| Compound | Space group | Case | Functional | Work function [eV] |
|---|---|---|---|---|
| Ta4GaC3 | P63/mmc | (0001) surface, ending in Ga over Ta | r²SCAN | 4.48 |
| Al$_8$Si (110) surface | I4/mmm | outermost layer Al$_2$Si, subsurface 3 Al | r²SCAN | 4.38 |